DFT results

[rVV10] SnIn2S2Te2 in R3m: density of states within about 0.2 eV of the Fermi energy = 0.303 states/eV per atom
[r2SCAN-L] Ag2MnPbS4 in I-42m: density of states within about 0.2 eV of the Fermi energy = 0.418 states/eV per atom, electron spin polarization in an energy window around E_F = 84.90 %, largest single-site spin moment (m_max) = 3.480 μ_B